Simulation summary

Compound  Space group  System  Method  Remark  Result  expt.
ruthenium copper bismuth oxide (RuCuBi2O6)  R3, rhombohedral  under 4 GPa  r²SCAN  not the ground state  largest spin moment on one atom 1.375 μB  -
intermetallic ZrAuIn  P63mc, hexagonal  -  optB88-vdW  doubtful: it includes the strain energy of another functional's geometry  energy relative to the F-43m structure 54.46 meV/atom  -
potassium strontium rhodium hydride (KSrRhH6)  F-43m, cubic  -  r2SCAN+D3(BJ)-ATM  -  static dielectric constant 7.7  -
Mg4ZnCdSe6  P1  -  optPBE-vdW  -  volume 26.9 Å³/atom  -
cesium lithium bismuth chloride (Cs2LiBiCl6)  Fm-3m, cubic  -  HSE  -  lowest optical phonon at the zone centre (negative if imaginary) 29.77 cm⁻¹  -
intermetallic Nb3Rh  Pm-3n, cubic  ε = +1% along [110], all other strain components zero  PET-OMat-S (machine-learned potential)  without LO-TO splitting  highest zone-center phonon 293 cm-1  -
silver sodium tin bromide (AgNaSn2Br6)  R3, rhombohedral  -  HSE  -  volume 34.8 Å³/atom  -
MnRhPtSn  F-43m  -  rSCAN  -  density of states within about 0.2 eV of the Fermi level 0.695 states/eV per atom; mean Fermi velocity 4.759 10⁵ m/s; spin polarisation near the Fermi level -36.96 %; largest spin moment on one atom 4.067 μB  -
zirconium molybdenum oxide (ZrMo2O8)  C2/c, monoclinic  -1% [100] uniaxial strain  r²SCAN  without LO-TO splitting  highest zone-center phonon 1028 cm-1  -
Ba2HgO3  R-3m  -  rev-vdW-DF2  doubtful: it includes the strain energy of another functional's geometry  formation energy -2.10 eV/atom  -
ordered CdS0.5Se0.5  R3m, rhombohedral  (0001) biaxial strain, ε∥ = +3%, ε⊥ = 0  GLLB-SC  -  theoretical smallest direct gap 1.539 eV  -
Se  R-3, rhombohedral  -  r2SCAN+D3(BJ)+SOC  -  theoretical band gap 1.44 eV  band gap = 1.9 eV (rhombohedral (Se6 rings))
SrZrP2O8  P-3m1  -  SevenNet-0 (machine-learned potential)  -  elastic constant C44 36.42 GPa; Poisson's ratio (Hill average) 0.275; longitudinal speed of sound in a polycrystal 5.722 km/s; transverse speed of sound in a polycrystal 3.187 km/s; elastic Debye temperature 431.8 K  -
Ti4MoIr3  P4/mmm  -  HSE  -  density of states within about 0.2 eV of the Fermi level 0.637 states/eV per atom  -
CsAlSe3  Cc  -  LAK  doubtful  electron effective mass 1.28 m_e  -
SrLuZn2Si2  P-3m1  -  HSE  -  theoretical band gap 0.00 eV  -
iridium boride (IrB)  P63/mmc, hexagonal  -  MACE-MPA-0 (machine-learned potential)  -  volume 10.7 Å³/atom  -
barium palladium silicide (BaPd2Si)  R-3m, rhombohedral  at the lattice parameters of BaPd2Ga  GGA-PBEsol  -  resistivity times mean free path, ρλ (along c) 83.86 10⁻¹⁶ Ω m²  -
Al3N2Sb  P3m1, trigonal  at the lattice parameters of Al3N2As  GGA-PBEsol  -  density of states within about 0.2 eV of the Fermi level 0.416 states/eV per atom  -
ScPd2Mg2  P-3m1  -  HSE  -  elastic constant C33 113.8 GPa; elastic constant C44 28.71 GPa; Poisson's ratio (Hill average) 0.360; longitudinal speed of sound in a polycrystal 4.638 km/s; transverse speed of sound in a polycrystal 2.167 km/s; elastic Debye temperature 269.2 K  -
Ti2WS2Se4  Cm, monoclinic  -  r2SCAN+D3(BJ)  without LO-TO splitting  highest zone-center phonon 394 cm-1  -
BaTaNO2  P4mm  -  r²SCAN  -  electron effective mass 0.51 m_e  -
Al4NAs3  Amm2, orthorhombic  (010) in-plane biaxial strain of +1%  GGA-PBEsol  -  volume 19.3 Å³/atom  -
rhodium arsenide (RhAs)  P63/mmc, hexagonal  at the lattice parameters of RhSb  HSE  without LO-TO splitting  highest zone-center phonon 177 cm-1  -